Simulation summary

## Pd3La2Si (#25)
r²SCAN results
elastic constant (C11): 90.7 GPa
elastic constant (C12): 73.3 GPa
elastic constant (C13): 60.4 GPa
elastic constant (C22): 137 GPa
elastic constant (C23): 106 GPa
elastic constant (C33): 149 GPa

## In4HgTe3 (#31)
r²SCAN+rVV10 results
elastic constant (C11): 42.7 GPa
elastic constant (C12): 25.9 GPa
elastic constant (C13): 24.8 GPa
elastic constant (C22): 36.0 GPa
elastic constant (C23): 25.9 GPa
elastic constant (C33): 46.4 GPa

## NbK2F7 (#14)
r²SCAN results
elastic constant (C46): 0.6 GPa

## CuLa2Ge (#11)
r²SCAN results
elastic constant (C44): 32.0 GPa
elastic constant (C55): 17.6 GPa
elastic constant (C66): 26.9 GPa
elastic constant (C15): -4.9 GPa
elastic constant (C25): -3.8 GPa
elastic constant (C35): -3.8 GPa

## Sr3AlP3 (Cmce)
r²SCAN+rVV10 results
elastic constant (C44): 32.1 GPa
elastic constant (C55): 24.8 GPa
elastic constant (C66): 26.6 GPa

## Ca3Fe2Si4O14 (C2/c)
r²SCAN+U results
elastic constant (C46): 24.2 GPa

## Cs2HgI4 (P21/m)
r²SCAN+rVV10 results
elastic constant (C46): 1.3 GPa

## W2RhB2 (Immm)
r²SCAN results
elastic constant (C11): 557 GPa
elastic constant (C12): 237 GPa
elastic constant (C13): 265 GPa
elastic constant (C22): 626 GPa
elastic constant (C23): 147 GPa
elastic constant (C33): 579 GPa

## OsMo2B2 (#58)
r²SCAN results
elastic constant (C44): 229 GPa
elastic constant (C55): 225 GPa
elastic constant (C66): 107 GPa

## AlFe2B2 MAB phase
r²SCAN results
elastic constant (C11): 470 GPa
elastic constant (C12): 127 GPa
elastic constant (C13): 130 GPa
elastic constant (C22): 428 GPa
elastic constant (C23): 125 GPa
elastic constant (C33): 421 GPa

## beta-Ni4Mo
r²SCAN results
elastic constant (C16): -42.3 GPa

## SnIn4GeS8 (#160)
r²SCAN+rVV10 results
elastic constant (C11): 91.1 GPa
elastic constant (C12): 54.0 GPa
elastic constant (C13): 48.4 GPa
elastic constant (C33): 72.0 GPa
elastic constant (C44): 1.0 GPa
elastic constant (C14): 0.5 GPa

## Sn2Pd9Mn (#123)
r²SCAN results
elastic constant (C11): 202 GPa
elastic constant (C12): 148 GPa
elastic constant (C13): 144 GPa
elastic constant (C33): 202 GPa
elastic constant (C44): 74.0 GPa
elastic constant (C66): 72.6 GPa

## CdErCsTe3 (#63)
r²SCAN+rVV10 results
elastic constant (C11): 52.9 GPa
elastic constant (C12): 13.5 GPa
elastic constant (C13): 10.7 GPa
elastic constant (C22): 27.8 GPa
elastic constant (C23): 9.7 GPa
elastic constant (C33): 66.7 GPa

## PdIr2ScB (#123)
r²SCAN results
elastic constant (C11): 432 GPa
elastic constant (C12): 161 GPa
elastic constant (C13): 115 GPa
elastic constant (C33): 382 GPa
elastic constant (C44): 49.7 GPa
elastic constant (C66): 114 GPa

## CdMg4Se5 (#156)
r²SCAN+rVV10 results
elastic constant (C11): 74.3 GPa
elastic constant (C12): 43.4 GPa
elastic constant (C13): 36.8 GPa
elastic constant (C33): 78.2 GPa
elastic constant (C44): 14.5 GPa
elastic constant (C14): 0.0 GPa